r²SCAN+rVV10 run on unsupported 6-cation-layer (111) slab cleaved from ferroelectric o-HfO2 (Pca21), polar axis c, with 1 × (OH⁻ added on the positive face and H⁺ added on the negative face) per 45 Å² cell (remark: not checked against measurements; sensitive to the arrangement of H) finished: electron potential energy in vacuum outside the positive polar surface minus that outside the negative one = 0.55 eV, ionisation potential shift relative to the clean slab (measured from the bulk valence band maximum, averaged over the two faces) = -0.63 eV
r²SCAN on r²SCAN+rVV10 geometries run on unsupported 12-cation-layer (011) slab cleaved from ferroelectric o-ZrO2 (Pca21), polar axis c, with 3 H2O taken up on each face and 1 × (H⁺ taken off on the positive face and H⁺ added on the negative face) per 38 Å² cell (remark: not checked against measurements; some molecules are loosely bound and turn easily; sensitive to the arrangement of H) finished: electron potential energy in vacuum outside the positive polar surface minus that outside the negative one = -0.58 eV